First-principles data

| Formula | Space group | System | Method | Result |
|---|---|---|---|---|
| TaSnSe₄ | P-3m1 | Bi substituting for Ta (BiTa), 1 in 4 | PBE+D3(BJ) | lattice parameter a 3.761 angstrom; unit-cell parameter c 11.95 angstrom; average distance from the dopant site to its 6 nearest neighbors 2.833 angstrom; change in average atomic volume 4.736 % |
| RhF₃ | R-3c | O substituting for F (OF), 4.17% O | PBE | lattice parameter a 4.989 angstrom; unit-cell parameter c 13.72 angstrom; average distance from the dopant site to its 2 nearest neighbors 1.880 angstrom; change in average atomic volume -0.296 % |
| YSc5N6 | C2/m | - | LDA | lattice parameter a 10.55 angstrom; lattice parameter b 3.180 angstrom; unit-cell parameter c 9.007 angstrom; density 4.831 g/cm3; nearest-neighbor distance averaged over all atoms 2.203 angstrom; interaxial angle β in the conventional cell 115.2 ° |
| InAlO₃ | R32 | Zn substituting for Al (ZnAl), 1 in 8 | PBE | lattice parameter a 5.258 angstrom; unit-cell parameter c 13.86 angstrom; average distance from the dopant site to its 6 nearest neighbors 2.139 angstrom; change in average atomic volume 1.420 % |
| Ru₄GeSi₃ | R3 | Ga substituting for Ge (GaGe), 1 in 4 | r2SCAN | lattice parameter a 6.675 angstrom; unit-cell parameter c 8.309 angstrom; average distance from the dopant site to its 13 nearest neighbors 2.737 angstrom; change in average atomic volume -0.085 % |
| GaAl5N6 | P31m | O substituting for N (site 2 of 3), 1 in 18 | r2SCAN | lattice parameter a 5.389 angstrom; unit-cell parameter c 5.089 angstrom; average distance from the dopant site to its 4 nearest neighbors 2.025 angstrom; change in average atomic volume 1.017 % |
| Sb₂As₂Se₃Te₃ | Cm | - | PBE+D3(BJ) | lattice parameter a 6.971 angstrom; lattice parameter b 4.025 angstrom; unit-cell parameter c 19.09 angstrom |
| HfTiC₂ | R-3m | - | r2SCAN | lattice parameter a 3.181 angstrom; unit-cell parameter c 15.52 angstrom |
| 2H-WSSe | - | Nb substituting for W (NbW), 1 in 8 | PBE+D3(BJ) | lattice parameter a 3.241 angstrom; unit-cell parameter c 12.30 angstrom; average distance from the dopant site to its 6 nearest neighbors 2.499 angstrom; change in average atomic volume 0.469 % |
| MoNi | P4/nmm | - | PBE | lattice parameter a 3.140 angstrom; unit-cell parameter c 5.431 angstrom; density 9.594 g/cm3; nearest-neighbor distance averaged over all atoms 2.553 angstrom; shortest interatomic distance d_min 2.538 angstrom |
| Sc4YAlN6 | C2 | C substituting for N (site 1 of 3), 16.7% C | PBE | lattice parameter a 5.575 angstrom; lattice parameter b 9.725 angstrom; unit-cell parameter c 5.568 angstrom; average distance from the dopant site to its 6 nearest neighbors 2.300 angstrom; change in average atomic volume 2.458 % |
| Zn₆S₂Se₃Te | Pm | - | r2SCAN | lattice parameter a 6.915 angstrom; lattice parameter b 4.001 angstrom; unit-cell parameter c 9.777 angstrom; density 5.039 g/cm3; nearest-neighbor distance averaged over all atoms 2.398 angstrom; interaxial angle β in the conventional cell 90.14 ° |